Calculated properties

polar o-Hf<sub>0.5</sub>Zr<sub>0.5</sub>O<sub>2</sub> with 12.5% of the cations replaced by Bi and 3.12% of the O sites left vacant as compensation (zero stress, one Hf<sub>14</sub>Zr<sub>14</sub>Bi<sub>4</sub>O<sub>62</sub> special quasirandom structure (SQS)) was studied in r²SCAN+rVV10, where its effective coordination number of Bi equals 5.6, its mean bond length of Bi equals 2.287 Å, its effective coordination number of Hf equals 6.5, its mean bond length of Hf equals 2.126 Å, its effective coordination number of Zr equals 6.3 and its mean bond length of Zr equals 2.133 Å.
rutile-structured TiO<sub>2</sub> with Bi-for-Ti and F-for-O substitutions (1 and 1, respectively, per 8-f.u. supercell) (energetically most favorable arrangement found, stress-free monoclinic cell (Cm)) was studied in r²SCAN+rVV10 (remark: not checked against measurements), where its effective coordination number of Bi equals 6, its largest displacement of Bi from its ideal site equals 0.10 Å, its largest displacement of O from its ideal site equals 0.35 Å and its largest displacement of F from its ideal site equals 0.12 Å.